In2GaAlN4 (indium gallium aluminum nitride) (space group Cm) by GGA-PBE => volume 13.5 Å³/atom
PdAuPb8 (space group C222) by GGA-PBEsol => volume 27.5 Å³/atom